1. orthorhombic V3GaN [Cmcm, orthorhombic]: mBEEF density of states N(E) averaged over approximately EF ± 0.4 eV 0.721 states/eV per atom
2. Sr2SeBr2, Br-site Cl (Cl_Br) in a sheet, 1/14 substitution: HSE03 (remark: doubtful: the step to a band edge, which was taken from another method's bands, may not hold here) calculated largest Eg near the Fermi energy 4.075 eV, calculated HOMO-LUMO gap 4.075 eV
3. hexagonal Ta2NbV3N6 [P-6, hexagonal], neutral missing Ta atom (Va_Ta) (site 2 of 2), 36-atom supercell: r²SCAN+D3(BJ)-ATM density of states N(E) averaged over approximately EF ± 0.4 eV 0.262 states/eV per atom
4. monoclinic HgS (mercury sulfide) [C2, monoclinic]: r²SCAN+D3(BJ) Voigt–Reuss–Hill shear modulus 13.84 GPa, Hill-averaged Young's modulus 34.51 GPa, elastic stiffness constant C11 38.10 GPa, elastic stiffness constant C12 9.57 GPa, elastic stiffness constant C13 15.78 GPa, elastic stiffness constant C33 49.55 GPa
5. orthorhombic TiTaB3 [Cmcm, orthorhombic]: HISS density of states N(E) averaged over approximately EF ± 0.4 eV 0.139 states/eV per atom
6. monoclinic ordered Mg0.5Zn0.5Ge0.5Si0.5O3 [Cc, monoclinic]: revTPSS (remark: doubtful) directional harmonic mean hole mass ⟨1/mh*⟩⁻¹ 3.611 m₀
7. monoclinic BaAs3 [P2_1/c, monoclinic], (010) facet, 7.8 Å thick film: EV93 electron affinity 3.44 eV
8. cubic V6GeAs [Pm-3, cubic]: HSE06 hybrid DFT calculated energy gap 0.00 eV
9. cubic ordered Mg0.25Zn0.75S [P-43m, cubic], S-site Bi (Bi_S), 1/16 substitution: r2SCAN meta-GGA net magnetic moment of the simulation cell (spin only) 1 μ_B, largest single-site spin moment (m_max) 0.270 μ_B
10. orthorhombic CrAsSe [Pca2_1, orthorhombic], neutral missing Se atom (v_Se), 24-atom supercell: MN12-SX calculated largest Eg near the Fermi energy 0.633 eV, calculated HOMO-LUMO gap 0.633 eV, net magnetic moment of the simulation cell (spin only) 24 μ_B, largest single-site spin moment (m_max) 3.561 μ_B
11. rhombohedral Ti2Co3Ir [R-3m, rhombohedral]: r2SCAN meta-GGA enthalpy of formation -0.30 eV atom⁻¹
12. monoclinic TaNb4Ge3 [C2/c, monoclinic], neutral antisite Ta on the Nb sublattice (Ta_Nb), 32-atom supercell: r2SCAN meta-GGA density of states N(E) averaged over approximately EF ± 0.4 eV 0.508 states/eV per atom
13. TaCo6Ge6 [P6/mmm], (10-11) surface, 11.2 Å film: DFT (PBEsol) γ_surf 1.80 J m-2
14. tetragonal Sc5Pt4Ga [P4/mmm, tetragonal], neutral antisite Sc on the Pt sublattice (Sc_Pt) (site 2 of 2), 40-atom simulation cell, with respect to the elemental phases: r²SCAN+SOC (remark: doubtful: it includes the strain energy of another functional's geometry) formation energy E_f 2.40 eV
15. Mg3Zn8Sn [P3m1], neutral Zn vacancy (site 2 of 4), 36-atom cell: DFT (PBEsol) density of states N(E) averaged over approximately EF ± 0.4 eV 0.307 states/eV per atom
16. Ti5CrN6 [C2/m], Hf substituting for Ti (site 3 of 3), 1 in 15: DFT (PBEsol) (remark: not the ground state) energy of substitution 0.34 eV
17. MgHfAs2 [R-3m], (10-10) surface, 4.4 Å film: DFT (PBEsol) γ_surf 1.02 J m-2
18. orthorhombic GaAl2P3 [C222_1, orthorhombic]: HSE06 hybrid DFT calculated energy gap 2.29 eV
19. beta′-MoO3 [P21/c], Re substituting for Mo (site 2 of 2), 1 in 8: r2SCAN meta-GGA (remark: doubtful) cell parameter along the b axis 7.391 Å, lattice constant c 10.80 Å
20. In3GaSe3S [Pmc21], sheet, 1 layer: HSE06+BSE exciton binding energy (lowest direct state) 0.542 eV, energy of the lowest optically active exciton 2.120 eV
21. tetragonal silver indium selenide, Ag-site Sc (Sc_Ag), 1/10 substitution: r2SCAN meta-GGA energy of substitution -1.22 eV
22. monoclinic ordered Zr0.75Ti0.25Te2 [C2/m, monoclinic]: r²SCAN+SOC density of states N(E) averaged over approximately EF ± 0.4 eV 0.336 states/eV per atom
23. Sr2IrN2 [I4/mmm], (001) surface, 18.6 Å film: HSEsol calculated energy gap 0.00 eV
24. rock-salt lead selenide, Pb-site Hf (Hf_Pb), 1/16 substitution: MACE-MPA-0 (machine-learned potential) energy of substitution -1.06 eV
25. monoclinic ZrSn4S10 [C2/m, monoclinic]: HISS calculated Eg (direct) 2.401 eV, directional harmonic mean hole mass ⟨1/mh*⟩⁻¹ 0.678 m₀
26. tetragonal TiGa2 [I4_1/amd, tetragonal], (001) facet, 18.1 Å thick film: r2SCAN meta-GGA density of states N(E) averaged over approximately EF ± 0.2 eV 0.372 states/eV per atom
27. NaBGeO4 [I-4], (100) surface, 7.2 Å film: DFT (PBEsol) γ_surf 0.83 J m-2
28. tetragonal ordered Mg0.2Hg0.8S0.2Te0.8 [I-4m2, tetragonal]: DFT (PBEsol) incompressibility 43 GPa
29. tetragonal HfTi3Cr3N7 [I4mm, tetragonal]: DFT (PBEsol) (remark: not the ground state) density of states N(E) averaged over approximately EF ± 0.4 eV 0.485 states/eV per atom, degree of spin polarisation around EF 19.09 %, Voigt–Reuss–Hill shear modulus 167.3 GPa, Hill-averaged Young's modulus 416.9 GPa, elastic stiffness constant C11 499.9 GPa, elastic stiffness constant C12 186.5 GPa
30. tetragonal Zr4NiCu [P4/mcc, tetragonal], neutral antisite Cu on the Zr sublattice (Cu_Zr), 24-atom simulation cell, with respect to the elemental phases: BEEF-vdW (remark: doubtful: it includes the strain energy of another functional's geometry) formation energy E_f 0.57 eV
31. orthorhombic ZnV2O6 (zinc metavanadate) [Amm2, orthorhombic]: MACE-MPA-0 (machine-learned potential) Voigt–Reuss–Hill shear modulus 19.19 GPa, Hill-averaged Young's modulus 52.23 GPa, isotropic Poisson ratio (VRH) 0.361, isotropic aggregate VP 5.357 km/s, S-wave velocity of the polycrystalline material 2.501 km/s, Debye temperature ΘD from the average sound velocity 333.9 K
32. tetragonal VCr3 [P4/mmm, tetragonal], neutral O interstitial defect (O_i), 32-atom supercell: AM05 density of states N(E) averaged over approximately EF ± 0.4 eV 0.688 states/eV per atom